GaVC2 [R3m] was studied in PET-OMat-S (machine-learned potential), where its elastic stiffness constant C44 equals 37.22 GPa, its ν_VRH equals 0.356, its longitudinal sound velocity vl (polycrystalline) equals 6.719 km/s, its transverse elastic wave velocity in the polycrystal equals 3.179 km/s and its Debye temperature from elastic constants equals 461.9 K.
SnPb3 [P3m1] was studied in PET-OMAD-S (machine-learned potential), where its elastic stiffness constant C44 equals 8.97 GPa and its highest zone-center phonon frequency of the computed cell equals 138.3 cm⁻¹.
Cs6OBr3Cl [R-3c] was studied in SevenNet-0 (machine-learned potential), where its elastic stiffness constant C44 equals 4.74 GPa, its highest zone-center phonon frequency of the computed cell equals 183.5 cm⁻¹, its alloy formation enthalpy from the R-3c parent compounds Cs6OCl4 and Cs6OBr4 equals -6.691 meV/atom, its ν_VRH equals 0.299, its longitudinal sound velocity vl (polycrystalline) equals 2.181 km/s and its transverse elastic wave velocity in the polycrystal equals 1.167 km/s.
ordered Ga0.2Al0.8Sb [R3m] was studied in PET-MAD-S 1.6+D3(BJ) (machine-learned potential), where its elastic stiffness constant C44 equals 23.50 GPa, its ν_VRH equals 0.282, its empirically estimated Vickers hardness equals 4.028 GPa, its longitudinal sound velocity vl (polycrystalline) equals 4.413 km/s, its transverse elastic wave velocity in the polycrystal equals 2.432 km/s and its Debye temperature from elastic constants equals 262.8 K.